Calculations on In2SnSe [I-42d] with GGA-PBEsol yield an energy of formation of -0.2 eV per atom.